| formula | symmetry | functional | result |
|---|---|---|---|
| CsNaCu6S4 | P1 | r²SCANh | calculated band gap E_g 1.5 eV |
| Li-Cu-Au-Sn compound Li2CuAu3Sn2 | P3m1, No. 156 | r2SCAN | formation energy -0.3 eV per atom |
| sodium gold oxide Na4Au2O | I4/mmm, No. 139 | HSE06 | calculated minimum direct band gap 1.95 eV |
| rubidium lanthanum vanadium oxide Rb3LaV2O8 | P-3m1, No. 164 | HSE06 | calculated band gap E_g 5.1 eV |
| KMoF4 | P4/mbm | r2SCAN | crystal density 3.49 g/cm³; energy above the convex hull of competing phases 78 meV atom⁻¹; cohesive energy of the solid 4.40 eV per atom |
| copper scandium titanium sulfide CuScTi2S6 | P-31m, No. 162 | r²SCAN+rVV10 | crystal density 3.67 g/cm³; cohesive energy of the solid 5.14 eV per atom |
| strontium gallium nitride SrGa2N2 | P6_3/mmc, No. 194 | r2SCAN | crystal density 5.91 g/cm³; energy above the convex hull of competing phases 127 meV atom⁻¹; cohesive energy of the solid 3.99 eV per atom |
| TlCl3 | P63/m | DD-RSH-CAM with spin-orbit coupling | calculated band gap E_g 4.2 eV |
| Rb4Sn3I12 | R-3 | r²SCAN+rVV10 | volume 44 A^3/atom |
| Ti2Ta7O9 | P4/mmm | PBE | crystal density 11.24 g/cm³; energy above the convex hull of competing phases 49 meV atom⁻¹; cohesive energy of the solid 7.42 eV per atom; electronic density of states at the Fermi level N(E_F) 0.26 per eV per atom |
| Sr2CuF6 | Cmce | r²SCAN+rVV10 | formation energy -3.5 eV per atom |
| calcium platinum silicide Ca2PtSi | Amm2, No. 38 | PBE | formation energy -0.8 eV per atom |
| potassium beryllium sulfide K2BeS2 | Ibam, No. 72 | HSE06 | calculated band gap E_g 4.3 eV |
| LiZnMn2S4 | Pc | r2SCAN | crystal density 3.14 g/cm³; energy above the convex hull of competing phases 80 meV atom⁻¹; cohesive energy of the solid 3.69 eV per atom; electronic density of states at the Fermi level N(E_F) 0.38 per eV per atom |
| RbV2HTe2 | P4/mmm, No. 123 | r2SCAN | crystal density 5.15 g/cm³; energy above the convex hull of competing phases -65 meV atom⁻¹; cohesive energy of the solid 3.58 eV per atom |
| molybdenum cobalt phosphide Mo2CoP2 | Pnma, No. 62 | r2SCAN | volume 13 A^3/atom |